First-principles data

Compound; Space group; Case; Method; Remark; Result; lab value
TiTaGe2Si2; C2; point defect In_Si (10-fold site), doped with 12.5% indium; SCAN; -; density of states within about 0.4 eV of the Fermi energy 0.294 states/eV per atom; -
zinc-blende InAs; F-43m; (110) surface, 8.6 Å film; DFT (PBE); -; specific surface energy 0.47 J m-2; surface energy = 0.43 J/m² (single crystal, (110) face, indentation)
rock-salt BaO; -; point defect Cl_O, substitution level 1/16; optB88-vdW; doubtful: the moment doesn't fit the electron count, so bands are partly filled on this k-mesh; "total magnetic moment per cell 0.767 μ_B; maximum local spin moment 0.010 μ_B"; -
TiRuO4; Cmmm; (010) surface, 13.3 Å film; revPBE; -; WF 5.74 eV; -
Ta3Ag; Pm-3n; -; DFT (PBEsol); doubtful; density of states within about 0.4 eV of the Fermi energy 1.105 states/eV per atom; -
W2MoSi6; C222; neutral Mo vacancy, 36-atom cell, from the pure elements; RPBE; doubtful: it includes the strain energy of another functional's geometry; ΔEf 2.33 eV; -
HfTi2N3; P2/m; point defect S_N (site 4 of 4), substitution level 1/12; DFT (PBEsol); doubtful: it includes the strain energy of another functional's geometry; ΔE_sub 2.93 eV; -
ordered In0.5Ga0.5Se; P6_3mc; 2D slab, 1L; HSE06@PBE; -; theoretical E_gap 2.33 eV; -
ordered SnS1.5Te0.5; P3m1; neutral point defect Va_Sn (next to 6 S), 24-atom supercell, referenced to the pure elements; PET-OMAD-S (machine-learned potential); doubtful: it includes the strain energy of another functional's geometry; ΔEf 3.07 eV; -
Sc2ZnGeO6; R3; F substituting for O (4-fold site), 4.17% F; DFT (PBE); -; "a 5.248 Å; c lattice constant 14.61 Å; average distance from the dopant site to its 4 nearest neighbors 2.315 Å; atomic volume change ΔΩ/Ω0 0.624 %"; -
InGa2AlO6; R3; neutral In vacancy, 40-atom cell; DFT (PBEsol); doubtful; "total magnetic moment per cell 2.999 μ_B; maximum local spin moment 0.390 μ_B"; -
YTeCl; P6_3mc; -; HSE06@PBE; -; theoretical min. direct gap 3.103 eV; -